Calculated properties

Crystal  Symmetry  System  Method  Remark  Result
otherwise bare GaAs(110) surface under −3.0% biaxial strain  -  reaction H* + H* → H2(g) (recombinative desorption) at two bonded surface atoms (Ga-H and As-H), lateral cell area of 1.27 nm²  HSE06-D3(BJ)//r²SCAN+rVV10  r2SCAN+rVV10 missed its lab check on barriers; a higher saddle may lie on the way  activation energy 1.40 eV; barrier for the back reaction of the adsorbed products 1.34 eV
a-SiO2 functionalized with OH at 4.1 groups/nm²  -  C atom (in C2H7O3Si; bonded to 3 H and O; one of 2 alike) of the adsorbed product of the step O-Si(OMe)3* + H2O → O-Si(OH)(OMe)2* + MeOH (earlier: Si(OMe)4 binds at O-H and loses OMe as MeOH), adsorbate coverage of 0.69 per nm²  r²SCAN ΔSCF on r²SCAN+rVV10 geometries  its lab check passed, but had no case like this; one small patch, and a learned potential made the glass; the surface is metastable, as it has a lower form; the product may have lower forms  E_B(C 1s) (adsorbate-free surface E_vac = 0, calibrated to one experimental line) 292.16 eV
gas-phase abstraction Rh(MeCp)(chd) + CH3 → Rh(cyclo[C(CH2)CHCHCHCH])(chd) + CH4  -  chd: 1,3-cyclohexadiene  ωB97X-D3(BJ)  -  distance between the C and H atoms of the reacting bond in the first reactant 1.10 angstrom; Mayer bond order of the reacting C-H bond in the first reactant 0.96; Hirshfeld charge of Rh in the first reactant 0.33 e; Hirshfeld charge of the reaction-site C atom in the first reactant -0.11 e
NbC  Fm-3m  Ga on C's site  RPBE on r²SCAN geometries  not checked against measurements; the ideal crystal is unstable in this method  defect formation energy of dissolved Ga, carbon chemical potential from diamond, Ga from its bulk 3.63 eV